Calculated properties

Task: estimate the B3LYP result for MgAuCl3 (No. 148).
Answer: calculated minimum direct energy gap 4.044 eV

Task: estimate the PET-OMat-S (machine-learned potential) result for Sc3Fe2Ru6Ni (No. 166).
Answer: atomic volume 15.5 Å³ per atom

Q: What does r²SCANh give for RbLiHfF6 (No. 149) (on the lattice of RbLiTiF6)?
A: The calculated bandgap is 9.47 eV.

Task: estimate the HSE06 hybrid DFT result for Ca2HfO4 (No. 139).
Answer: calculated minimum direct energy gap 5.465 eV and harmonic average of the effective mass of holes over crystal directions 1.329 m₀

Task: estimate the SCAN+rVV10 result for B2Al5As4Bi3 (No. 160) (at 1 GPa).
Answer: electronic DOS in a window of about ±0.4 eV centered on the Fermi energy 0.123 states/eV per atom

Q: What does r2SCAN meta-GGA give for ScGaV2O8 (No. 2)?
A: The D_calc is 4.667 g/cm³, the mean nearest-neighbour (NN) spacing is 1.812 angstrom, the cell parameter a is 4.624 angstrom, the lattice constant b is 5.481 angstrom, the unit-cell parameter c is 9.728 angstrom and the mean Sc-site bond distance (CN = 6) is 2.152 angstrom.

Task: estimate the MN15-L result for B2SbAs (No. 8) (Cm order with 56% unlike pairs).
Answer: calculated bandgap 0.79 eV

Task: estimate the r2SCAN meta-GGA result for KNiGaF6 (No. 149).
Answer: D_calc 3.498 g/cm³, mean nearest-neighbour (NN) spacing 2.001 angstrom, cell parameter a 5.204 angstrom, unit-cell parameter c 5.698 angstrom and mean Ni-site bond distance (CN = 4) 2.007 angstrom